## reconstructed bare monoclinic HfO2(001) with 0.9 nm⁻² of O sites then each taken by 2 F, recoil ejection of HfF from the surface, 18.98 eV recoil along the outward surface normal applied to HfF as a unit, bridging ligands included, 5 Hf-O and 1 F-Hf surface bonds, Hf 1.20 Å beneath the topmost atom, 1.06 nm² supercell, T = 0 K, single MD trajectory, fragment taken as the kicked atoms with any ligands carried along, less any that detached
r²SCAN molecular dynamics results
force pulling the departing fragment back (at 13.65 fs): 6.05 eV/Å
force pulling the departing fragment back (at 24.95 fs): 6.18 eV/Å
force pulling the departing fragment back (at 39.68 fs): 4.63 eV/Å
force pulling the departing fragment back (at 55.91 fs): 3.31 eV/Å
force pulling the departing fragment back (at 73.56 fs): 5.82 eV/Å
force pulling the departing fragment back (at 95.94 fs): 3.17 eV/Å